First-principles data

Formula & Space group & Method & Calculated band gap [eV] \\
\hline
Sr₂HfNiO₆ & P4/mmm, no. 123 & r²SCAN & 0.0 \\